PBE0-D3(BJ)/SMD//B3LYP-D4 with no outer waters gives the aqueous conversion of [Co(C10H12N2O8)(H2O)]²⁻ (capped trigonal prismatic, quartet, ligand bound by 2 amine N and 4 carboxyl O) to [Co(C10H12N2O8)]²⁻ (octahedral, quartet, ligand bound by 2 amine N and 4 carboxyl O) (balanced by liquid water; ligand, in any protonation state: ethylenediaminetetraacetate) (remark: not checked against measurements) a ΔG°(25 °C) of -16.6 kJ/mol.
ωB97M-V/SMD//B3LYP-D4 with no outer waters predicts that the aqueous conversion of [Ni(NO2)(H2O)4]⁺ (distorted octahedral, triplet, ligand bound by 2 O) to [Ni(NO2)(H2O)5]⁺ (octahedral, triplet, ligand bound by 1 N) (balanced by liquid water; ligand, in any protonation state: nitrite) (remark: not checked against measurements) has a ΔG°(25 °C) of 3.6 kJ/mol.
PBE0-D3(BJ)/SMD//B3LYP-D4 with no outer waters gives the aqueous conversion of [SiF3(OH)(H2O)] (trigonal bipyramidal, singlet) to [SiF3(OH)] (tetrahedral, singlet) (H₂O(l) used to balance the equation) (remark: not checked against measurements) a ΔG°(25 °C) of -13.8 kJ/mol.
ωB97M-V/SMD//B3LYP-D4 with no outer waters gives the aqueous conversion of C3H3O4⁻ (singlet, closed by a hydrogen bond from an acidic OH to another of its oxygens, protonated at carboxyl O) to C3H3O4⁻ (singlet, protonated at carboxyl O) (ligand, in any protonation state: malonate) (remark: not checked against measurements) a ΔG°(25 °C) of 22.6 kJ/mol.
r²SCAN-D4/SMD//B3LYP-D4 with no outer waters gives the aqueous conversion of [Au(C2O4)(H2O)2]⁺ (square planar, singlet, ligand bound by 2 carboxyl O) to [Au(C2HO4)(OH)(H2O)2]⁺ (square planar, singlet, ligand bound by 1 carboxyl O, protonated at carboxyl O) (balanced by liquid water; ligand, in any protonation state: oxalate) (remark: not checked against measurements) a ΔG°(25 °C) of 19.8 kJ/mol.
r²SCAN-D4/SMD//B3LYP-D4 with no outer waters gives the aqueous conversion of [WO2(C2H4O2)2(OH)2] (distorted octahedral, singlet, ligand bound by 2 carboxyl O, protonated at carboxyl O ×2) to [WO2(C2H3O2)(C2H4O2)(OH)] (octahedral, singlet, ligand bound by 3 carboxyl O, protonated at carboxyl O) (balanced by liquid water; ligand, in any protonation state: acetate) (remark: not checked against measurements) a ΔG°(25 °C) of 10.5 kJ/mol.
ωB97M-V/SMD//B3LYP-D4 with no outer waters gives the aqueous conversion of [PbCl3]⁻ (trigonal pyramidal, singlet) to [PbCl3(H2O)]⁻ (seesaw, singlet) (H₂O(l) used to balance the equation) (remark: not checked against measurements) a ΔG°(25 °C) of 24.8 kJ/mol.
ωB97M-V/SMD//B3LYP-D4 with no outer waters predicts that the aqueous conversion of [Zn(C2H7NO)2(H2O)2]²⁺ (octahedral, singlet, ligand bound by 2 alcohol OH and 2 amine N, protonated at coordinated alcohol O ×2) to [Zn(C2H7NO)2(H2O)]²⁺ (trigonal bipyramidal, singlet, ligand bound by 2 alcohol OH and 2 amine N, protonated at coordinated alcohol O ×2) (balanced by liquid water; ligand, in any protonation state: ethanolamine) (remark: not checked against measurements) has a ΔG°(25 °C) of 2.7 kJ/mol.
r²SCAN-D4/SMD//B3LYP-D4 with no outer waters predicts that the aqueous conversion of [Ga(C6H5O2)(H2O)4]²⁺ (octahedral, singlet, ligand bound by 1 phenolic O and 1 phenolic OH, protonated at coordinated phenolic O) to [Ga(C6H5O2)(H2O)5]²⁺ (octahedral, singlet, ligand bound by 1 phenolic O, protonated at phenolic O) (balanced by liquid water; ligand, in any protonation state: catecholate) (remark: not checked against measurements) has a ΔG°(25 °C) of 2.4 kJ/mol.
LC-ωPBE-D3(BJ)/SMD//B3LYP-D4 with no outer waters gives the aqueous conversion of [Ni(OH)(H2O)5]⁺ (octahedral, triplet) to [Ni(OH)(H2O)4]⁺ (square pyramidal, triplet) (H₂O(l) used to balance the equation) (remark: not checked against measurements) a ΔG°(25 °C) of 15.4 kJ/mol.
PBE0-D3(BJ)/SMD//B3LYP-D4 with no outer waters gives the aqueous conversion of [MoF2(OH)2(H2O)2] (distorted octahedral, triplet) to [MoF2(OH)2(H2O)] (trigonal bipyramidal, triplet) (balanced by liquid water) (remark: not checked against measurements) a ΔG°(25 °C) of 1.1 kJ/mol.
LC-ωPBE-D3(BJ)/SMD//B3LYP-D4 with no outer waters gives the aqueous conversion of [TiOCl(H2O)4]⁺ (distorted octahedral, singlet) to [TiOCl(H2O)3]⁺ (trigonal bipyramidal, singlet) (H₂O(l) used to balance the equation) (remark: not checked against measurements) a ΔG°(25 °C) of 12.8 kJ/mol.
PBE0-D3(BJ)/SMD//B3LYP-D4 with no outer waters predicts that the aqueous conversion of [NbO(C3H2O4)(OH)2(H2O)]⁻ (distorted octahedral, singlet, ligand bound by 2 carboxyl O) to [NbO(C3H2O4)(OH)2]⁻ (square pyramidal, singlet, ligand bound by 2 carboxyl O) (balanced by liquid water; ligand, in any protonation state: malonate) (remark: not checked against measurements) has a ΔG°(25 °C) of 0.5 kJ/mol.
PBE0-D3(BJ)/SMD//B3LYP-D4 with no outer waters predicts that the aqueous conversion of [Hf(C2H3O2)(OH)(H2O)4]²⁺ (pentagonal bipyramidal, singlet, ligand bound by 2 carboxyl O) to [Hf(C2H3O2)(OH)(H2O)5]²⁺ (pentagonal bipyramidal, singlet, ligand bound by 1 carboxyl O) (balanced by liquid water; ligand, in any protonation state: acetate) (remark: not checked against measurements) has a ΔG°(25 °C) of 14.1 kJ/mol.
LC-ωPBE-D3(BJ)/SMD//B3LYP-D4 with no outer waters gives the aqueous conversion of [Fe(NO3)(H2O)5]⁺ (octahedral, quintet, ligand bound by 1 O) to [Fe(NO3)(H2O)4]⁺ (octahedral, quintet, ligand bound by 2 O) (balanced by liquid water; ligand, in any protonation state: nitrate) (remark: not checked against measurements) a ΔG°(25 °C) of 4.4 kJ/mol.
LC-ωPBE-D3(BJ)/SMD//B3LYP-D4 with no outer waters gives the aqueous conversion of [In(OH)(H2O)5]²⁺ (octahedral, singlet) to [In(OH)(H2O)6]²⁺ (pentagonal bipyramidal, singlet) (H₂O(l) used to balance the equation) (remark: not checked against measurements) a ΔG°(25 °C) of 23.0 kJ/mol.
ωB97M-V/SMD//B3LYP-D4 with no outer waters predicts that the aqueous conversion of [Hf(HO2)(OH)3(H2O)2] (distorted pentagonal bipyramidal, singlet, ligand bound by 1 O and 1 OH, protonated at coordinated O) to [Hf(HO2)(OH)3(H2O)] (octahedral, singlet, ligand bound by 1 O and 1 OH, protonated at coordinated O) (balanced by liquid water; ligand, in any protonation state: peroxide) (remark: not checked against measurements) has a ΔG°(25 °C) of 2.3 kJ/mol.
ωB97M-V/SMD//B3LYP-D4 with no outer waters predicts that the aqueous conversion of [Cu(NO3)2(H2O)2]⁻ (tetrahedral, singlet, ligand bound by 2 O) to [Cu(NO3)2(H2O)]⁻ (T-shaped, singlet, ligand bound by 2 O) (balanced by liquid water; ligand, in any protonation state: nitrate) (remark: not checked against measurements) has a ΔG°(25 °C) of -6.3 kJ/mol.
LC-ωPBE-D3(BJ)/SMD//B3LYP-D4 with no outer waters gives the aqueous conversion of [Zn(C2H7NO)(H2O)4]²⁺ (octahedral, singlet, ligand bound by 1 alcohol OH and 1 amine N, protonated at coordinated alcohol O) to [Zn(C2H7NO)(H2O)5]²⁺ (octahedral, singlet, ligand bound by 1 amine N, protonated at alcohol O) (balanced by liquid water; ligand, in any protonation state: ethanolamine) (remark: not checked against measurements) a ΔG°(25 °C) of 25.1 kJ/mol.
PBE0-D3(BJ)/SMD//B3LYP-D4 with no outer waters predicts that the aqueous conversion of [Zr(HPO4)(H2PO4)(OH)(H2O)4] (pentagonal bipyramidal, singlet, ligand bound by 2 phosphoryl O, protonated at phosphoryl O ×3) to [Zr(HPO4)(H2PO4)(OH)(H2O)3] (pentagonal bipyramidal, singlet, ligand bound by 3 phosphoryl O, protonated at phosphoryl O ×3) (balanced by liquid water; ligand, in any protonation state: phosphate) (remark: not checked against measurements) has a ΔG°(25 °C) of -15.7 kJ/mol.
ωB97M-V/SMD//B3LYP-D4 with no outer waters predicts that the aqueous conversion of [MoO2(C6H5O)(OH)(H2O)2] (distorted octahedral, singlet, ligand bound by 1 phenolic O) to [MoO2(C6H6O)(OH)2] (trigonal bipyramidal, singlet, ligand bound by 1 phenolic OH) (balanced by liquid water; ligand, in any protonation state: phenolate) (remark: not checked against measurements) has a ΔG°(25 °C) of 3.1 kJ/mol.
LC-ωPBE-D3(BJ)/SMD//B3LYP-D4 with no outer waters predicts that the aqueous process yielding the trigonal-bipyramidal anion [GeCl4(OH)]⁻ from the octahedral anion [GeCl4(OH)(H2O)]⁻ (singlet reactant and product) (H₂O(l) used to balance the equation) (remark: not checked against measurements) has a ΔG°(25 °C) of -28.3 kJ/mol.
r²SCAN-D4/SMD//B3LYP-D4 with no outer waters predicts that the conversion of singlet octahedral [AlCl(OH)(H2O)4]⁺ to singlet trigonal bipyramidal [AlCl(OH)(H2O)3]⁺ in aqueous solution (H₂O(l) used to balance the equation) (remark: not checked against measurements) has a ΔG°(25 °C) of 12.7 kJ/mol.
LC-ωPBE-D3(BJ)/SMD//B3LYP-D4 with no outer waters gives the aqueous conversion of [Mn(C3H4N2)(H2O)5]²⁺ (octahedral, sextet, ligand bound by 1 ring N, protonated at ring N) to [Mn(C3H4N2)(H2O)6]²⁺ (pentagonal bipyramidal, sextet, ligand bound by 1 ring N, protonated at ring N) (balanced by liquid water; ligand, in any protonation state: pyrazole) (remark: not checked against measurements) a ΔG°(25 °C) of 30.8 kJ/mol.